{"compound": "a-As₂Se₃", "system": "reaction As-Se + H2 → As-H + H-Se of one molecule with one As-Se bond, at one 2.46 Å bond picked as typical, with the attacked As bonded to 3 Se, and the leaving Se to 1 Se and 1 As at an angle of 108° to the bond", "method": "rev-vdW-DF2 on r²SCAN+rVV10 geometries", "remark": "not checked against measurements; a learned potential made the glass", "energy of the molecular precursor state relative to the gas-phase molecule plus the empty glass [eV]": 0.58}
{"compound": "hydrogenated amorphous silicon carbide (SiC:H) with 42% H (modelled as Si40C44H60)", "system": "reaction Si-C + H2S → Si-SH + H-C of one molecule with one Si-C bond, at one 1.9 Å bond picked for a low transition state, with the attacked Si bonded to 4 C, and the leaving C to 4 Si at angles of 84°, 104° and 136° to the bond", "method": "PBE0-D3(BJ) on r²SCAN+rVV10 geometries", "remark": "not checked against measurements; the glass is a bond-switching model", "energy of the molecular precursor state relative to the gas-phase molecule plus the empty glass [eV]": -0.16}
{"compound": "a-ZrSiO₄", "system": "reaction Si-O + H2 → Si-H + H-O of one molecule with one Si-O bond, at one 1.61 Å bond of the attacked SiO4 unit, selected for low transition-state energy, the leaving O bridging 1 Si and 1 Zr at an angle of 126°", "method": "r²SCAN+rVV10", "remark": "not checked against measurements; a learned potential made the glass; the search is unsure in glasses with a metal", "energy of the molecular precursor state relative to the gas-phase molecule plus the empty glass [eV]": -0.02}
{"compound": "a-LaAlO₃", "system": "reaction Al-O + H2 → Al-H + H-O of one molecule with one Al-O bond, for one 1.78 Å Al–O bond chosen for a low-energy transition state, attacked Al bonded to 4 O, leaving O bonded to 3 Al and 1 La at 91°, 92° and 175° to that bond", "method": "rev-vdW-DF2 on r²SCAN+rVV10 geometries", "remark": "not checked against measurements; a learned potential made the glass; the search is unsure in glasses with a metal", "energy of the molecular precursor state relative to the gas-phase molecule plus the empty glass [eV]": 0.03}
{"compound": "a-WO₃", "system": "reaction W-O + H2 → W-H + H-O of one molecule with one W-O bond, at a representative 1.69 Å bond between W and O, attacked W bonded to 5 O, the O that leaves bonded to 1 W", "method": "PBE0-D3(BJ) on r²SCAN+rVV10 geometries", "remark": "not checked against measurements; a learned potential made the glass; its cells are open ones, with large voids; the search is unsure in glasses with a metal", "energy of the molecular precursor state relative to the gas-phase molecule plus the empty glass [eV]": -0.08}
{"compound": "a-HfSiO₄", "system": "reaction Si-O + NH3 → Si-NH2 + H-O of one molecule with one Si-O bond, for one 1.6 Å Si–O bond chosen for its low-energy transition state, attacked Si coordinated by 4 O, leaving O by 2 Si, Si–O–Si angle 130°", "method": "r²SCAN+rVV10", "remark": "not checked against measurements; a learned potential made the glass; other bonds change too; the search is unsure in glasses with a metal", "energy of the molecular precursor state relative to the gas-phase molecule plus the empty glass [eV]": -1.28}
{"compound": "a-HfO₂", "system": "reaction Hf-O + H2S → Hf-SH + H-O of one molecule with one Hf-O bond, for one representative 2.01 Å Hf–O bond, attacked Hf coordinated by 5 O, leaving O by 3 Hf, at 104° and 137° to the breaking bond", "method": "PBE0-D3(BJ) on r²SCAN+rVV10 geometries", "remark": "not checked against measurements; a learned potential made the glass; other bonds change too; the search is unsure in glasses with a metal", "energy of the molecular precursor state relative to the gas-phase molecule plus the empty glass [eV]": 4.41}
{"compound": "amorphous SiBCN with 8% H (modelled as Si28B24N54C8H10)", "system": "reaction B-N + HBr → B-Br + H-N of one molecule with one B-N bond, at one 1.44 Å bond picked as typical, with the attacked B bonded to 2 N and 1 C, and the leaving N to 2 B and 1 Si at angles of 98° and 129° to the bond", "method": "r²SCAN+rVV10", "remark": "not checked against measurements; the glass is a bond-switching model; this glass's gap and easiest reactions may be those of defects", "energy of the molecular precursor state relative to the gas-phase molecule plus the empty glass [eV]": 2.20}
{"compound": "B/P co-doped amorphous silica (3 B and 2 P per 14 Si, Si₂₈B₆P₄O₇₅ supercell)", "system": "reaction Si-O + CH3OH → Si-OCH3 + H-O of one molecule with one Si-O bond, one 1.63 Å bond chosen for a low-energy saddle point, first coordination shell 4 O around the attacked Si and 1 P + 1 Si around the leaving O, whose bond angle is 151°", "method": "r²SCAN+rVV10", "remark": "not checked against measurements; the glass is a bond-switching model", "energy of the molecular precursor state relative to the gas-phase molecule plus the empty glass [eV]": -0.66}
{"compound": "amorphous H₁₂Si₁₀₈ (a-Si:H, 10 at.% H)", "system": "reaction Si-Si + HBr → Si-Br + H-Si of one molecule with one Si-Si bond, one scissile bond of 2.43 Å, chosen for a low-energy TS, Si under attack linked to 4 Si, leaving-group Si linked to 4 Si at 94°, 104° and 126° to the scissile bond", "method": "r²SCAN on r²SCAN+rVV10 geometries", "remark": "not checked against measurements; a learned potential made the glass; some cells of the glass have a lower form", "energy of the molecular precursor state relative to the gas-phase molecule plus the empty glass [eV]": -0.07}
{"compound": "amorphous ZnSnO3", "system": "reaction Zn-O + NH3 → Zn-NH2 + H-O of one molecule with one Zn-O bond, at one 2.01 Å bond picked for a low transition state, with the attacked Zn bonded to 4 O, and the leaving O to 2 Sn and 1 Zn at angles of 98° and 132° to the bond", "method": "r²SCAN on r²SCAN+rVV10 geometries", "remark": "not checked against measurements; a learned potential made the glass; other bonds change too; the search is unsure in glasses with a metal; the energy may include a settling of the glass", "energy of the molecular precursor state relative to the gas-phase molecule plus the empty glass [eV]": 0.40}
{"compound": "amorphous CaMgSi2O6", "system": "reaction Ca-O + NH3 → Ca-NH2 + H-O of one molecule with one Ca-O bond, at one 2.31 Å bond picked for a low transition state and for a low product, with the attacked Ca bonded to 6 O, and the leaving O to 1 Si and 2 Ca at angles of 108° and 132° to the bond", "method": "r²SCAN on r²SCAN+rVV10 geometries", "remark": "not checked against measurements; a learned potential made the glass; other bonds change too; the search is unsure in glasses with a metal", "energy of the molecular precursor state relative to the gas-phase molecule plus the empty glass [eV]": -0.20}
{"compound": "borosilicate glass with a 4:15 molar ratio of boron to silicon (model composition Si₃₀B₈O₇₂)", "system": "reaction Si-O + H2 → Si-H + H-O of one molecule with one Si-O bond, at a typical Si–O–Si linkage of 124°, breaking bond 1.63 Å, target Si bonded to 4 O, leaving O to 2 Si", "method": "PBE0-D3(BJ) on r²SCAN+rVV10 geometries", "remark": "not checked against measurements; the glass is a bond-switching model", "energy of the molecular precursor state relative to the gas-phase molecule plus the empty glass [eV]": -0.13}
{"compound": "a-TiSi₂O₆", "system": "reaction Ti-O + NH3 → Ti-NH2 + H-O of one molecule with one Ti-O bond, for one representative 1.93 Å Ti–O bond, attacked Ti coordinated by 5 O, leaving O by 3 Ti, at 92° and 128° to the breaking bond", "method": "rev-vdW-DF2 on r²SCAN+rVV10 geometries", "remark": "not checked against measurements; a learned potential made the glass; other bonds change too; the search is unsure in glasses with a metal", "energy of the molecular precursor state relative to the gas-phase molecule plus the empty glass [eV]": -1.05}
{"compound": "a-SnO₂", "system": "reaction Sn-O + NH3 → Sn-NH2 + H-O of one molecule with one Sn-O bond, attack at the Sn of one SnO6 unit, on a typical 2.12 Å bond whose leaving O is shared by 4 Sn at 95°, 100° and 117° to it", "method": "PBE0-D3(BJ) on r²SCAN+rVV10 geometries", "remark": "not checked against measurements; a learned potential made the glass; other bonds change too; the search is unsure in glasses with a metal", "energy of the molecular precursor state relative to the gas-phase molecule plus the empty glass [eV]": 1.62}
{"compound": "silicon oxycarbide (amorphous, 9 at% C, 0 at% H, model formula Si₄₂C₁₀O₆₄)", "system": "reaction Si-C + H2S → Si-SH + H-C of one molecule with one Si-C bond, scission of one typical 1.89 Å bond, first shell of attacked Si: 2 O + 2 C, of departing C: 4 Si, Si–C–Si angles involving this bond 82°, 112° and 120°", "method": "PBE0-D3(BJ) on r²SCAN+rVV10 geometries", "remark": "not checked against measurements; the glass is a bond-switching model", "energy of the molecular precursor state relative to the gas-phase molecule plus the empty glass [eV]": -0.45}